Computed values

| compound | case | theory | remark | free-surface segregation energy from a substitutional site in bulk Al3Sc (negative if bound) (solute on the Al3Sc fracture surface) [eV] |
|---|---|---|---|---|
| W in place of an interfacial Sc atom in the Al3Sc(111)/Ti(0001) coincidence cell | 0.87 nm² of interface per solute atom, supercell with 1:4 surface cells, rotation angle 0°, in-plane strains in Ti of -1.6% and -1.6% | r²SCAN | not checked against measurements; an idealized interface, with no sites tried inside the Ti; the conductor would break within itself first | -1.12 |